1. wurtzite-stannite copper cadmium germanium sulfide, +0.8% uniaxial deformation along [001]: HSE longest distance from S to its first shell of neighbours 2.562 Å, mean transverse strain -0.201 %
2. C8H6N2O2S4 [P-1], at 1 GPa: HSE06+D3 longest distance from S to its first shell of neighbours 1.739 Å, change in volume -7.123 %